Computed values

Compound & Space group & Theory & Remark & Total magnetic moment per atom [μB/atom] \\
\hline
Tl₃InCl₆ & P312 & HSEsol & - & 0.00 \\
HfMoTe2S2 & P3m1 & r2SCAN meta-GGA & - & 0.00 \\
Ba₂FeWO₆ & Fm3̄m & HSE06 hybrid DFT & - & 0.00 \\
CsGdSnS4 & P21 & r2SCAN+rVV10 & - & 0.00 \\
CsAuSb & C2/m & r2SCAN meta-GGA & - & 0.00 \\
CsTiF₄ & P4/mmm & r2SCAN meta-GGA & - & 0.00 \\
Li₄Fe₃VO₈ & P1 & r2SCAN+U & the magnetic order is undecided & 0.00 \\
CeMoB₄ & Cmmm & r2SCAN meta-GGA & the magnetic order is undecided & 0.02 \\
Ti₂TaC₂ & C2/m & DFT (PBE) & - & 0.00 \\
FeCr(BO₃)₂ & R32 & r2SCAN+rVV10 & - & 0.00 \\
Cu3N & Pm-3m & r2SCAN meta-GGA & - & 0.00 \\
MnAsO₄ & Cmcm & r2SCAN meta-GGA & the magnetic order is undecided & 0.00 \\
Rh2GeSi & P21/m & r2SCAN meta-GGA & - & 0.00 \\
Be₂PH & R3̄m & r2SCAN meta-GGA & - & 0.00 \\
Mg₄CoO₅ & I4/m & r2SCAN meta-GGA & - & 0.00 \\
HfF₄ & I4/mmm & r2SCAN+rVV10 & - & 0.00 \\
IrTeCl & P2₁3 & r2SCAN+D4 & - & 0.00 \\
ordered Na₀.₅Li₀.₅OsO₃ & R32 & r2SCAN meta-GGA & - & 0.00 \\
K2CdSiS4 & C2 & r2SCAN+rVV10 & - & 0.00 \\
Cd₂SiS₄ & I4̄2m & r2SCAN meta-GGA & - & 0.00 \\
Li₂SiAs₂ & Ibam & r2SCAN meta-GGA & - & 0.00 \\
ordered Hf₀.₅Zr₀.₅Se₂ & P2/m & r2SCAN+rVV10 & - & 0.00 \\
YFe₂O₄ & C2/m & r2SCAN+U & - & 0.00 \\
Cu₂MnFeS₄ & Pmn2₁ & r2SCAN meta-GGA & - & 0.00 \\